Simulation summary

Crystal & System & Functional & Remark & log10 of the forward rate coefficient in s⁻¹ at 200 °C & log10 of the forward rate coefficient in s⁻¹ at 300 °C & log10 of the forward rate coefficient in s⁻¹ at 400 °C & log10 of the reverse rate coefficient in s⁻¹ per surface site at 300 °C, for unit coverages of the reacting species \\
\hline
reaction HI* → H* + I* on Mo(110) precovered with 1.7 PhEt per nm² & 1.75 nm² cell, PhEt: ethylbenzene & harmonic transition-state theory on rev-vdW-DF2 & this method missed its lab check on clean surfaces' barriers; the search may have missed a lower arrangement of the layer; the saddle is mainly another motion than the bond's breaking & 12.3 & 12.3 & 12.3 & -9.0 \\